monoclinic hafnium oxide, W–Sn defect pair (W_Hf–Sn_Hf), q = -2, S = 1, approximate C1 symmetry
functional: HSE
integrated spin density summed over all Hf sites: 0.07 electrons
integrated spin density summed over all O sites: 0.44 electrons
integrated spin density summed over all Sn sites: 0.00 electrons
integrated spin density summed over all W sites: 1.49 electrons

layer of atomic F on the ferromagnetic Co(0001) surface, F coverage of 10.5 atoms/nm²
functional: rev-vdW-DF2
remark: this method missed its lab check on pure metals; metastable, as a structure with another adatom moved lies lower
average F adsorption energy referenced to gaseous HF less half a H2 molecule, negative if exothermic: -0.45 eV

gas-phase dissociation V(NHMe)4⁺ → V(NHMe)3 + NHMe⁺ (rearranged)
functional: ωB97M-V//ωB97X-D3(BJ)
remark: not checked against measurements
D(0 K): 2.57 eV

the reaction HI* → H* + I* on Al-terminated θ-CuAl2(001) precovered with 6.8 I per nm², 1.46 nm² cell
functional: RPBE//rev-vdW-DF2
remark: not checked against measurements; the surface itself rearranges
ΔE_rxn (species adsorbed separately): 0.41 eV

ruthenium monosilicide (Pm-3m), Pt diffusing by the vacancy mechanism, on the Ru sublattice, in a pair with one Ru vacancy
functional: PBEsol on r2SCAN geometries
remark: not checked against measurements; an upper bound; activation energies built on it missed their lab check
migration barrier in all three dimensions: 4.01 eV
peak energy of the highest impurity–vacancy exchange step, measured from the most strongly bound impurity–vacancy pair: 2.95 eV

bixbyite indium oxide, Zn–Ge defect pair (Zn_In–Ge_In), charge +1, spin 1/2, on the In site with 6 O at a mean 2.18 Å and the In site with 6 O at a mean 2.19 Å, about C1 symmetry, nucleus: Ge with 6 O at 1.89 to 1.98 Å, part of the defect, 5.23 Å from the atom with the most spin
functional: HSE
remark: a lower, rearranged state exists
N↑ − N↓ in the atom's Voronoi cell: 0.000 electrons

alpha-alumina, Ba-on-Al substitution
functional: DD-RSH-CAM
remark: a charge may not be stable; a lower state may be missing; a further charge may be stable; this method missed its lab check
highest thermodynamically stable charge state: 2 e

first transition state in the aqueous cleavage of the Si-N bond of Si(OSiH3)(NH2)2-NHSiH3 (a cluster model of silicon oxynitride) by OH⁻ with N(CH3)4⁺, 3 further explicit waters, etchant at 1 mol/L, its parts already together, associative path; at this point: Si-O forms
functional: ωB97M-V/SMD//B3LYP-D4
Wiberg index of the scissile Si–N bond to the leaving group: 0.75
q_IAO(central Si): 1.77 e
IAO partial charge of the leaving nitrogen atom: -1.19 e
WBI(Si–O, forming): 0.11

HfZrO4 (Pc), La on Zr's site next to Sc on Hf's site, polar orthorhombic phase, Hf and Zr in alternate (001) planes, charge -1, spin 1/2, about C1 symmetry, nucleus: Hf with 7 O at 2.03 to 2.26 Å, 3.98 Å from the atom with the most spin
functional: DD-PBE0 on HSE06 geometries
remark: this charge is never the stable one
N↑ − N↓ in the atom's Voronoi cell: 0.007 electrons

one Ir-for-Si substitution 1.5 Å deep in IrSi(011) with Si termination, lattice constants ordered b < a < c
functional: r2SCAN+rVV10 on rescaled rev-vdW-DF2 geometries
remark: the same calculation in rev-vdW-DF2 missed its lab check on pure metals; a whole plane shifted sideways, so it may depend on the slab's size
substitutional formation energy E_form (Ir supplied by solid iridium, Si removed to solid silicon): 2.88 eV

gaseous Cu(nacnac)(SMe2), name: (dimethyl sulfide)(N,N'-dimethyl-2,4-pentanediiminato)copper
functional: ωB97M-V//ωB97X-D3(BJ)
remark: the ion is at best metastable
Cu-centred 4s character of the orbital holding the additional electron in the fragmented anion: 63 %
N-centred 2p character of the orbital holding the additional electron in the fragmented anion: 4 %
contribution from outside the free atoms' occupied shells to the added electron's orbital in the fragmented anion: 24 %
square root of the mean-square radius of the fragmented anion's excess-electron orbital: 2.9 Å

gas-phase reaction CoCp2 + C6H5OH → Co(OC6H5)Cp + CpH, second reactant: a molecular model of a phenolic hydroxyl; surface modeled: an oxidised carbon mask, or a resist
functional: r2SCAN-D4//ωB97X-D3(BJ)
remark: not checked against measurements; the saddle lies below the separated products
enthalpic barrier on the quartet potential energy surface at 298 K with respect to infinitely separated reactants: 80.0 kJ mol⁻¹

Mo3Si (Pm-3n), free-standing 0.74 nm thick (111) film, 11 atomic layers, both faces Si-terminated
functional: r²SCAN
remark: this method missed its lab check on elements' work functions
Φ: 4.34 eV

MoO(OH)Cl2* + H* → MoOCl2* + H2O* over the Mo/Si-terminated (110) face of tetragonal MoSi2
functional: RPBE//rev-vdW-DF2
remark: the saddle is only one stage's, and another may be higher; DFT didn't follow the whole path
Ea relative to separately adsorbed reactants: 1.32 eV

gallium arsenide (F-43m), ordered alloy formed by replacing 1 out of every 8 As atoms with Bi, charge-neutral Ga8As7Bi cell with F-43m symmetry, under [111] uniaxial tensile stress, remaining stresses zero
functional: GGA-PBEsol
remark: not checked against measurements; earlier instabilities weren't tested
ideal tensile strength (first maximum of the true stress): 11.2 GPa
engineering tensile strain at peak stress: 15 %
relative change in theoretical tensile strength σth vs. the pure host: -13.1 %

amorphous indium zinc oxide with an atomic In:Zn ratio of 1:3, In atom (neighbours O at 2.07, 2.12 and 2.17 Å; H at 1.73 Å; nearest metal Zn at 3.23 Å; 1.73 Å from the defect) at an O vacancy holding one H (charge -1; as H on metal; the missing O was bonded to 3 In and 1 Zn; nearest metals Zn at 1.8 Å, In at 1.9 Å, Zn at 2.0 Å, In at 2.8 Å and In at 3.7 Å)
functional: r²SCAN
remark: such values missed their lab check, which had only other elements; a learned potential made the glass; it may ionize in a larger cell; metals trap two of the electrons, and in HSE06 such forms are almost never as stable as charge +1; includes a lasting rearrangement of the glass
QCC C_Q for In-115: 468 MHz
quadrupolar asymmetry: 0.83

the gas-phase dissociative ionization e⁻ + V(NMe2)3 → V(NMe2)2 + NMe2⁺ (rearranged) + 2 e⁻
functional: PBE0-D3(BJ)//ωB97X-D3(BJ)
remark: not checked against measurements
thermochemical onset at 0 K: 8.86 eV

hexagonal La2O3 (P-3m1), Sc on La's site, charge 0
functional: r²SCAN
remark: such values missed their lab check, which had only other elements
La 3d binding-energy shift from the defect-free crystal in the initial-state approximation (average of 3 atoms 3.5 Å from the defect center): 0.04 eV
La 3d binding-energy shift from the defect-free crystal in the initial-state approximation (average of 5 atoms 3.9 Å from the defect center): 0.07 eV

Bi atom occupying an Ta site in amorphous Ta4N, average over sites
functional: RPBE on r2SCAN geometries
remark: not checked against measurements; a learned potential made the glass; some hops differ from the host atom's; only 2 sites gave a value; sites were chosen for an easy hop of the host's atom
binding energy to a neighboring Ta vacancy (positive = attractive): 0.64 eV

cubic diamond (carbon), Ir on a lattice site, charge +1, atom: C with 3 C at 1.51 Å and 1 Ir at 1.83 Å, 1.8 Å from the defect
functional: HSE06 ΔSCF on r2SCAN geometries
remark: such values missed their lab check; one k-point can split like atoms by about 0.3 eV
C 1s binding energy shift with respect to the pristine bulk: 0.45 eV

aluminum nitride, Tc-on-Al substitution, charge -1, spin 5/2, about C3v symmetry, nucleus: Al with 4 N at 1.89 Å, 5.05 Å from the atom with the most spin
functional: r2SCAN on HSE06 geometries
quadrupole coupling constant CQ(²⁷Al): 0.79 MHz
N↑ − N↓ in the atom's Voronoi cell: 0.006 electrons

the reaction Ru(chd)(CO)3* → Ru(cyclo[CH2CHCHCHCHCH])(CO)3* + H* on Al-terminated RuAl(100) precovered with 4.3 C2H5 per nm², 1.61 nm² cell, chd: 1,3-cyclohexadiene
functional: RPBE//rev-vdW-DF2
remark: the barrier may be too high, as the path starts above the reactants' lowest state; no saddle was found on the path; it binds differently on the clean surface
change in peak energy of the proposed reaction pathway from the clean surface, both referenced to the gas phase: 3.37 eV

non-polar orthorhombic (Pbcn) Hf0.5Zr0.5O2, clamped to the polar phase's (101) plane at +2% biaxial strain, in its own lowest orientation, one quasi-random Hf16Zr16O64 cell
functional: r²SCAN
remark: not checked against measurements
calculated Eg: 5.22 eV

acidic In–As hydrolysis (cluster: In(OH)2(H2O)-AsH2, model for: InAs, etchant: aq. H3O⁺), 1 explicit waters beyond the reactants, c(etchant) = 1 mol/L, hydrolysis
functional: ωB97M-V/SMD//B3LYP-D4
remark: this method missed its lab check; the change with temperature is unreliable; the metal has fewer neighbors than in many solids, so may react far more easily than its film; the metal may hold too few waters; with so few waters the barrier may be far off; ωB97M-V's barriers on metals are below measured ones
ΔG‡ at 80 °C (maximum rise in G from the reactants or any prior minimum): 119.6 kJ mol⁻¹
base-10 logarithm of the per-bond Eyring rate in s⁻¹ at 80 °C and an etchant concentration of 1 mol L⁻¹: -4.8
ΔG‡ at 160 °C (maximum rise in G from the reactants or any prior minimum): 125.1 kJ mol⁻¹
base-10 logarithm of the per-bond Eyring rate in s⁻¹ at 160 °C and an etchant concentration of 1 mol L⁻¹: -2.1